First-principles data

crystal	space group	system	theory	remark	substitution energy E_sub [eV]
RbGaCr2O8	#12	point defect Sr_Rb, 1/4 substitution	hybrid DFT (HSE06)	doubtful: it includes the strain energy of another functional's geometry	-2.08
VRh6Ga	P4/mmm	Ir substituting for Rh (next to 8 Rh and 4 V), 1 in 24	r2SCAN-L	doubtful: it includes the strain energy of another functional's geometry	-0.18
Ti5Ge3	P63/mcm	Pt substituting for Ti (8-fold site), 1 in 20	rev-vdW-DF2	doubtful: it includes the strain energy of another functional's geometry	0.87
Ti4Nb4Rh	I4/mmm	V substituting for Nb, 1 in 12	PET-MAD-S 1.6 (machine-learned potential)	-	0.08